Simulation summary

Formula & Theory & Result \\
\hline
As-for-Si substitution on the amorphous side of the Ti0.50(Si,Ge)0.50/Si0.5Ge0.5 junction (sample 7, site 8, local environment: 3 Ti, 1 Ge, 1 Si) & a tunnelling model on r²SCAN (VASP, relaxed) & log10(ρc [Ω·cm²]) -9.08 \\
oxygen adlayer formed by 10 langmuirs of O2 at 450 K on Pt(111) strained by +2% & kinetic Monte Carlo on r²SCAN (VASP) & O adatom coverage 0.12 ML \\
substitutional Sb on Ge site 3 in atomic layer 2, with 4 Si as nearest neighbours, at an amorphous Ti0.50(Si,Ge)0.50 contact to Si0.5Ge0.5 (sample 15) & PET-MAD (a learned potential, unrelaxed) & impurity segregation energy from the bulk -0.316 eV \\
the insertion of Al(NH2) into H3C-SiH3 & MP2 (PySCF) & insertion barrier ΔE‡ 150.81 kJ/mol; ΔrE -97.65 kJ/mol \\
Si hopping along Si¹⁺-O-Ge(for Si⁴⁺) at a Si(110)/SiO2 interface, model A (across 28: Si-O-Si 150°) at -0.1% strain & PET-MAD (a learned potential) & formation energy E_f relative to the atom in bulk crystalline Si 2.44 eV; energy difference for the hop (final minus initial) -0.878 eV \\
Ge jump along Si(0)-Si(2+)-O in model A of the SiO2/Si(001) interface (entry 3, Si-Si bond length 2.40 Å, Si-O-Si bond angle 126°) at an applied strain of +0.6% & HSE & energy difference for the hop (final minus initial) -0.301 eV; migration energy barrier 0.49 eV \\
chemisorbed oxygen on Cu(111) with +6% lattice strain & PET-MAD (a learned potential) & O adsorption energy at 1/4 ML coverage -2.98 eV; differential adsorption energy of oxygen on going from 1/4 to 1/2 monolayer -1.91 eV; adsorption energy of oxygen on increasing the coverage from 1/2 to 1 ML -0.215 eV; surface-normal vibrational wavenumber of O at 1/4 ML 394 cm-1 \\
B for Si in the film (site 7, with 4 Ti, 2 Ge and 2 Si as neighbours) at a contact of amorphous Ti0.33(Si,Ge)0.67 on Si0.5Ge0.5, sample 4 & PET-MAD (a learned potential, unrelaxed) & impurity segregation energy from the bulk -0.259 eV \\
S hopping along Sn(for Si²⁺)-Se(for O)-Ge(for Si⁴⁺) at a Si(111)/SiO2 interface, model C (across 31: Si-O-Si 144°) & PET-MAD (a learned potential) & energy difference for the hop (final minus initial) -0.592 eV; migration energy barrier 0.344 eV \\
(10-13) grain boundary in Ru with S for its roomy atom and its tight atom taken out, in a 2-fold cell & PET-MAD (a learned potential) & segregation energy normalized by the number of defects -0.232 eV; GB expansion eGB 0.552 Å \\
the insertion of AlF into H3Si-SnH3 & CCSD(T) (PySCF, jul-cc-pV(D+d)Z) & insertion barrier ΔE‡ 124.63 kJ/mol; ΔrE -47.87 kJ/mol; singlet-triplet energy gap ΔEST of the attacker 317.12 kJ/mol \\
B-for-Si substitution at plane 4, site 4 (4-fold coordinated by Si) in a-Ti0.50Si0.50-on-Si contact sample 9 & a tunnelling model on r²SCAN (VASP, relaxed) & log10(ρc [Ω·cm²]) -9.14 \\
Si-site Sn at the junction of amorphous Hf0.50Si0.50 with Si (sample no. 3, layer 2, site no. 1, local environment: 1 Hf, 4 Si) & r²SCAN (VASP, relaxed, spin orbit: False) & impurity segregation energy from the bulk -0.072 eV; electron Schottky barrier shift ΔφBn 0.0369 eV; dopant-induced volume change 9.61 Å3 \\
a Σ17(530) grain boundary in Cu with C in hole 1 & PET-MAD (a learned potential) & segregation energy normalized by the number of defects -0.571 eV; GB expansion eGB 0.338 Å \\
Σ5(310) tilt GB of Rh & r²SCAN & grain boundary energy (GBE) 1.48 J/m²; GB expansion eGB 0.342 Å; specific grain boundary resistance 0.5057 fΩ m² \\
Pb hopping along Si⁰-Si²⁺-O at a rough Si(001)/SiO2 interface (entry 7: Si-Si 2.40 Å, Si-O-Si 132°) & PET-MAD (a learned potential) & formation energy E_f relative to the atom in bulk crystalline Si 2.91 eV; energy difference for the hop (final minus initial) -1.28 eV \\
H hopping along O-Al(for Si⁴⁺)-O in amorphous SiO2, model C (around 12: Si-O-Si 113° and 131°) & PET-MAD (a learned potential) & energy difference for the hop (final minus initial) 0.780 eV; migration energy barrier 1.63 eV \\
insertion reaction AlCl + H3Ge–Cl → H3Ge–AlCl–Cl & OrbMol (a learned potential, on PBE0 structures) & well depth of the reactant complex 19.44 kJ/mol; ΔrE -166.78 kJ/mol \\
Rb diffusion via the O-Si⁴⁺-O pathway in amorphous SiO2 (model D, site 17, Si-O-Si bond angles of 116° and 177°) & PET-MAD (a learned potential) & formation energy E_f relative to the atom in bulk crystalline Si -8.27 eV; energy difference for the hop (final minus initial) 2.81 eV \\
oxygen adsorbed on a single atomic layer of zinc on ruthenium (0001) & HSE06 (our DFT code) & O adsorption energy at 1/4 ML coverage -1.72 eV; differential adsorption energy of oxygen on going from 1/4 to 1/2 monolayer -1.23 eV; adsorption energy of oxygen on increasing the coverage from 1/2 to 1 ML 0.987 eV; work-function change Δφ at 1/4 monolayer 0.72 eV \\
Σ5(310) Rh GB with O_i at site 1 & PET-MAD (a learned potential) & segregation energy normalized by the number of defects -0.906 eV; GB expansion eGB 0.580 Å \\
amorphous Ti0.50Si0.50 contact on Si (wide sample 10) with In in place of the Si atom at site 10 in the film (adjacent to 4 Ti and 3 Si) & r²SCAN & dopant-induced volume change 10.4 Å3; residual energy after dopant removal 0.00018 eV; size of the volume change retained after the dopant is taken out 0.36 Å3 \\
W Σ9(114) grain boundary (structure 2) with substitutional Si at the loose site & PET-MAD (a learned potential) & segregation energy normalized by the number of defects -0.267 eV; GB expansion eGB 0.742 Å \\
Σ27(115) grain boundary in Cu (structure 2) with S at interstitial site 3 & r²SCAN (our DFT code, relaxing) & segregation energy normalized by the number of defects -0.492 eV; grain boundary energy (GBE) 0.333 J/m²; GB expansion eGB 1.14 Å; specific grain boundary resistance 0.6862 fΩ m² \\
O hopping along Ge(for Si⁰)-Si²⁺-O at a Si(001)/SiO2 interface, model B (entry 30: Si-Si 2.37 Å, Si-O-Si 143°) & PET-MAD (a learned potential) & energy difference for the hop (final minus initial) 4.84 eV; migration energy barrier 5.04 eV \\
oxygen adsorbed on a single atomic layer of platinum on molybdenum (110) & PET-MAD (a learned potential) & O adsorption energy at 1/4 ML coverage -1.45 eV; differential adsorption energy of oxygen on going from 1/4 to 1/2 monolayer -0.876 eV; adsorption energy of oxygen on increasing the coverage from 1/2 to 1 ML -0.187 eV; surface-normal vibrational wavenumber of O at 1/4 ML 399 cm-1 \\
(20-23) grain boundary in ruthenium doped interstitially with oxygen at position 3 & PET-MAD (a learned potential) & segregation energy normalized by the number of defects -0.653 eV; GB expansion eGB 0.490 Å \\
Si-site As at the junction of amorphous Pt0.50Si0.50 with Si (sample no. 2, layer 1, site no. 1, local environment: 2 Pt, 2 Si) & r²SCAN (VASP, relaxed) & impurity segregation energy from the bulk -0.743 eV; electron Schottky barrier shift ΔφBn -0.144 eV; dopant-induced volume change 5.24 Å3 \\
chemisorbed oxygen on Ir(111) with -2% lattice strain & PET-MAD (a learned potential) & O adsorption energy at 1/4 ML coverage -2.68 eV; differential adsorption energy of oxygen on going from 1/4 to 1/2 monolayer -2.27 eV; adsorption energy of oxygen on increasing the coverage from 1/2 to 1 ML -0.859 eV; surface-normal vibrational wavenumber of O at 1/4 ML 516 cm-1 \\
Ga-for-Si substitution at plane 2, site 3 (4-fold coordinated by Si) in a-Zr0.50Si0.50-on-Si contact sample 1 & HSE06 + SOC & impurity segregation energy from the bulk -0.683 eV; electron Schottky barrier shift ΔφBn 0.319 eV \\
oxygen on Zr(0001) at +4% strain & HSE06 (our DFT code, free layers: 2, layers: 6) & O adsorption energy at 1/4 ML coverage -6.42 eV; work-function change Δφ at 1/4 monolayer -0.34 eV \\
C hopping along O-Si⁴⁺-O in amorphous SiO2, model A (around 100: Si-O-Si 144° and 140°) at +0.2% strain & HSE & energy difference for the hop (final minus initial) -0.126 eV; migration energy barrier 2.47 eV \\